Computed values

Task: estimate the r2SCAN+rVV10 result for a free-standing (110) film of 6 cation layers cut from tetragonal (P42/nmc) HfO2 (indexed on a 3.6 × 3.6 × 5.2 Å cell, at -3% biaxial strain, bare) (remark: not checked against measurements; it may have no barrier to the lower form; only metastable).
Answer: longitudinal surface stress along the 4.89 Å edge of the surface cell (negative if compressive) 5.82 N/m, in-plane surface stress normal to the 4.89 Å lattice vector (positive = tensile) 6.88 N/m and abs. shear surface stress (along the 4.89 Å cell axis) 0.04 N/m